Simulation summary

* clean (0001) facet of Ru, reaction HfCp2Me2 → C12H15Hf* + H* (by C-H scission; HfCp2Me2 = bis(cyclopentadienyl)dimethylhafnium) at a full inhibitor layer of butanal (bound by butanal → C4H7O* + ½ H2; 3.8 per nm²), surface cell area 1.57 nm²: r2SCAN+rVV10 (remark: not checked against measurements; the inhibitors move aside, over an unknown barrier) transition-state energy relative to the separated reactants 1.39 eV, Ea from the adsorbed state 2.11 eV, change in transition-state energy due to the inhibitor (inhibited − uninhibited, most favorable site on each) 2.78 eV, final-state energy with products adsorbed, relative to reactants at infinite separation 0.00 eV
* clean TiN(100), reaction MoCl5 → MoCl4* + Cl* at a full inhibitor layer of 2,2,6,6-tetramethyl-3,5-heptanedione (enol) (bound by Hthd → C11H19O2* + ½ H2; 1.7 per nm²), less one molecule per cell,, surface cell area 1.78 nm²: rev-vdW-DF2//r2SCAN+rVV10 (remark: not checked against measurements; its electronic state is in doubt) transition-state energy relative to the separated reactants -4.97 eV, Ea from the adsorbed state 0.84 eV, change in transition-state energy due to the inhibitor (inhibited − uninhibited, most favorable site on each) -0.14 eV, final-state energy with products adsorbed, relative to reactants at infinite separation -5.78 eV
* amorphous Si3N4 with 4.3 NH2 and 4.3 NH per nm², reaction N-H* + Ni(dmap)2 → N-Ni(dmap)* + Hdmap (Ni(dmap)2 = bis(1-dimethylamino-2-propoxo)nickel), 2.33 nm² cell: r2SCAN+rVV10 (remark: this method missed its lab check on barriers; a structure isn't fully relaxed; its edge-sharing tetrahedra may be unusually reactive; its electronic state is in doubt; one patch of a glass that a learned potential made; the slab has a lower form) transition-state energy relative to the separated reactants 0.00 eV
* model Ru native oxide: disordered RuO2 overlayer on Ru(0001), 3.8 OH per nm², reaction O-H* + HfCpCl3 → O-Hf(C5H5)Cl2* + HCl (HfCpCl3 = trichloro(cyclopentadienyl)hafnium), surface cell area 1.57 nm²: rev-vdW-DF2//r2SCAN+rVV10 (remark: r2SCAN+rVV10 missed its lab check on barriers; a higher saddle may lie on the way; its electronic state is in doubt; one patch of a glass that a learned potential made; other bonds change too) transition-state energy relative to the separated reactants -0.17 eV
* non-crystalline SiO2 with 4.1 surface OH groups per square nanometer, reaction O-[C10H23Si]* + Hf(NMe2)4 → O-Hf(NMe2)3* + [C10H23Si]NMe2 (Hf(NMe2)4 = tetrakis(dimethylamido)hafnium) at a full inhibitor layer of (dimethylamino)dimethyl(octyl)silane (bound by SiMe2(nOct)(NMe2) + H* → SiC10H23* + C2H7N; 2.8 per nm²), less one molecule per cell,, surface cell area 1.45 nm²: HSE06-D3(BJ)//r2SCAN+rVV10 (remark: not checked against measurements; a higher saddle may lie on the way; an unconfirmed saddle; one patch of a glass that a learned potential made; the reference layer relaxed to a lower form; the slab has a lower form) transition-state energy relative to the separated reactants 1.73 eV, Ea from the adsorbed state 2.58 eV
* bare Cu(100), reaction Hf(NMe2)4 → C8H23HfN4* + H* (by C-H scission; Hf(NMe2)4 = tetrakis(dimethylamido)hafnium) at a full inhibitor layer of aniline (bound by aniline → C6H6N* + ½ H2; 3.9 per nm²), less one molecule per cell,, 1.01 nm² cell: optB88-vdW//r2SCAN+rVV10 (remark: not checked against measurements; from a constrained structure, not a true saddle; the inhibitors move aside, over an unknown barrier) transition-state energy relative to the separated reactants -0.03 eV, Ea from the adsorbed state 1.30 eV
* non-crystalline Al2O3 with 7.2 surface OH groups per square nanometer, reaction O-H* + MoO2Cl2 → O-MoO2Cl* + HCl at a full inhibitor layer of trimethoxy(phenyl)silane (bound by SiPh(OMe)3 + H* → SiC8H11O2* + CH4O; 1.8 per nm²), surface cell area 1.11 nm²: HSE06-D3(BJ)//r2SCAN+rVV10 (remark: not checked against measurements; one patch of a glass that a learned potential made; the slab has a lower form) transition-state energy relative to the separated reactants -0.01 eV, Ea from the adsorbed state 0.91 eV, final-state energy with products adsorbed, relative to reactants at infinite separation -0.06 eV, ΔEr for non-interacting reactants going to non-interacting products -0.58 eV
* hydroxylated rutile SnO2(110) surface, terminal OH density 4.7 nm⁻² and bridging OH density 4.7 nm⁻², reaction O-H* + MoF6 → O-MoF5* + HF, surface cell area 1.29 nm²: optB88-vdW//r2SCAN+rVV10 (remark: r2SCAN+rVV10 missed its lab check on barriers; a lower path may exist; a proton moves first, over the path's highest saddle; other bonds change too; sensitive to the slab's thickness) transition-state energy (relative to the separated reactants, after a proton's move) -0.78 eV
* bare WC(0001), W-terminated, reaction Ru(tmm)(CO)3 → Ru(tmm)(CO)2* + CO* (Ru(tmm)(CO)3 = tricarbonyl(trimethylenemethane)ruthenium) at a full inhibitor layer of aniline (bound by aniline → C6H6N* + ½ H2; 3.4 per nm²), less one molecule per cell,, surface cell area 0.88 nm²: rev-vdW-DF2//r2SCAN+rVV10 (remark: not checked against measurements; a higher saddle may lie on the way; a spectator ligand has slipped on or left its metal; the layer has a lower form) transition-state energy relative to the separated reactants -1.04 eV, Ea from the adsorbed state 0.56 eV, change in transition-state energy due to the inhibitor (inhibited − uninhibited, most favorable site on each) 4.44 eV
* clean (111) facet of Rh, reaction [C5H14NSi]* + HfCl4 → Cl* + [C5H14NSi]HfCl3* at a full inhibitor layer of (dimethylamino)trimethylsilane (bound by SiMe3(NMe2) → SiC5H14N* + ½ H2; 2.0 per nm²), surface cell area 0.99 nm²: optB88-vdW//r2SCAN+rVV10 (remark: not checked against measurements; its electronic state is in doubt; r2SCAN+rVV10's magnetism here may be an artefact) transition-state energy relative to the separated reactants 0.28 eV, Ea from the adsorbed state 1.14 eV, final-state energy with products adsorbed, relative to reactants at infinite separation 0.01 eV
* hydrogen-terminated silicon (110) surface with one H atom on each topmost Si, reaction MoOCl4 → MoOCl3* + Cl* (opening one of the surface's Si-Si bonds), surface cell area 1.25 nm²: r2SCAN+rVV10 (remark: this method missed its lab check on barriers; a higher saddle may lie on the way; a spin crossing wasn't calculated; an approximate top, which may be no true saddle; its electronic state is in doubt) transition-state energy relative to the separated reactants 1.06 eV
* clean (110) facet of Mo, reaction [C4H9S]* + Ta(NtBu)(NMe2)3 → NMe2* + [C4H9S]Ta(NtBu)(NMe2)2 (Ta(NtBu)(NMe2)3 = (tert-butylimido)tris(dimethylamido)tantalum) at a full inhibitor layer of butanethiol (bound by BuSH → C4H9S* + ½ H2; 5.9 per nm²), less one molecule per cell,, surface cell area 1.54 nm²: rev-vdW-DF2//r2SCAN+rVV10 (remark: not checked against measurements; a structure isn't fully relaxed; a surface atom is drawn up, over an unknown barrier; from a constrained structure, not a true saddle) transition-state energy relative to the separated reactants 6.19 eV
* non-crystalline HfO2 with 6.7 surface OH groups per square nanometer, reaction O-H* + HfCl4 → O-HfCl3* + HCl at a full inhibitor layer of 1,2,4-triazole (bound by triazole + OH* → C2H2N3* + H2O; 4.2 per nm²), less one molecule per cell,, surface cell area 1.19 nm²: rev-vdW-DF2//r2SCAN+rVV10 (remark: not checked against measurements; an unconfirmed saddle; one patch of a glass that a learned potential made) transition-state energy relative to the separated reactants -0.04 eV, Ea from the adsorbed state 1.21 eV, change in transition-state energy due to the inhibitor (inhibited − uninhibited, most favorable site on each) 1.28 eV
* clean (110) facet of W, reaction Hf(NMe2)4 → Hf(NMe2)3* + NMe2* (Hf(NMe2)4 = tetrakis(dimethylamido)hafnium) at a full inhibitor layer of pentanenitrile (bound by BuCN → C5H8N* + ½ H2; 2.7 per nm²), surface cell area 1.48 nm²: r2SCAN+rVV10 (remark: not checked against measurements) transition-state energy relative to the separated reactants 0.84 eV, Ea from the adsorbed state 1.76 eV, change in transition-state energy due to the inhibitor (inhibited − uninhibited, most favorable site on each) 4.43 eV, final-state energy with products adsorbed, relative to reactants at infinite separation 0.26 eV
* hydroxylated hexagonal La2O3(0001), with 10.0 OH per nm², reaction O-H* + Hf(NMe2)4 → O-Hf(NMe2)3* + HNMe2 (Hf(NMe2)4 = tetrakis(dimethylamido)hafnium) at a full inhibitor layer of aniline (bound by aniline + OH* → C6H6N* + H2O; 3.3 per nm²), 1.20 nm² cell: optB88-vdW//r2SCAN+rVV10 (remark: not checked against measurements; a higher saddle may lie on the way; an unconfirmed saddle; the slab has a lower form; the surface has many forms, and lower ones may exist) transition-state energy relative to the separated reactants 1.12 eV, Ea from the adsorbed state 2.14 eV, change in transition-state energy due to the inhibitor (inhibited − uninhibited, most favorable site on each) 2.72 eV
* wurtzite-phase ZnO(0001) hydroxylated to a coverage of 5.6 bridge-bonded OH per nm², reaction MoCl5 → MoCl4* + Cl* at a full inhibitor layer of aniline (bound by aniline + OH* → C6H6N* + H2O; 4.9 per nm²), less one molecule per cell,, surface cell area 1.44 nm²: rev-vdW-DF2//r2SCAN+rVV10 (remark: not checked against measurements; the inhibitors move aside, over an unknown barrier; the polar slab has an unscreened field; the top may be a constrained point on the way into the layer; the top of the way in, as none of the reaction's own was located) transition-state energy relative to the separated reactants -0.19 eV, change in transition-state energy due to the inhibitor (inhibited − uninhibited, most favorable site on each) 3.58 eV